We ran r²SCAN+rVV10 on the etch step (*O)2Si(OH)2 + HF(g) → (*O)SiF(OH)2 + *OH (HF breaking the Si-O back bond; once the site has reacted with 1 H2O) on (101)-oriented α-cristobalite SiO2 with 4.9 single surface silanol groups per square nanometer (1.63 nm² cell) and found that its r(Si–F) (newly formed bond, product) is 1.58 Å and its r(O–H) (newly formed bond, product) is 0.96 Å. When the etch step (*Si)(*SiF)2SiF + F(g) → (*SiF)2SiF2 + *Si• (F• breaking the Si-Si back bond) on Si(110):F with one F per top Si (1.25 nm² cell) is calculated with r²SCAN+rVV10, the length of the Si–F bond formed in the reaction, in the product geometry is 1.59 Å. When the etch step (*N)2(*NH)SiF + HF(g) + H2O(g) → (*N)(*NH)SiF2 + *NH + H2O(g) (HF breaking the Si-N back bond (to *N), with H2O as the proton's relay) on β-Si3N4(0001) surface with 6.0 OH and 6.0 NH groups per nm² (1.50 nm² cell) is calculated with r²SCAN+rVV10 (remark: the surface is metastable, as it has a lower form), the length of the Si–F bond formed in the reaction, in the product geometry is 1.60 Å and the length of the N–H bond formed in the reaction, in the product geometry is 1.02 Å. When the etch step (*Ge)2(*GeH)Si(OH) + HF(g) + HF(g) → (*Ge)2(*GeH)SiF + HF(g) + H2O(g) (HF replacing OH, with a second HF as the proton's relay) on (100) surface of Si0.5Ge0.5 whose dimers each carry OH on silicon and H on germanium, on alternate sides of the row (at the Si that starts bonded to O at 1.66, Ge at 2.39, Ge at 2.39 and Ge at 2.46 Å, whose 1.66 Å bond breaks, 1.22 nm² cell) is calculated with r²SCAN+rVV10 (remark: one random arrangement of the alloy), the r(Si–F) (newly formed bond, product) is 1.61 Å. When the etch step (*NH)2(*O)Si(OH) + HF(g) + NH3(g) → (*NH)(*O)SiF(OH) + *NH2 + NH3(g) (HF breaking the Si-N back bond, with NH3 as the proton's relay) on a-Si2N2O (1.7 NH2 nm⁻², 3.4 OH nm⁻², 3.4 NH nm⁻²) (at the Si that starts bonded to O at 1.62, O at 1.66, N at 1.70 and N at 1.73 Å, whose 1.73 Å bond breaks, 1.18 nm² cell) is calculated with r²SCAN+rVV10 (remark: its edge-sharing tetrahedra may be unusually reactive; one patch of a glass that a learned potential made; one site of one small amorphous model; the surface is metastable, as it has a lower form), the r(Si–F) (newly formed bond, product) is 1.60 Å and the r(N–H) (newly formed bond, product) is 1.01 Å.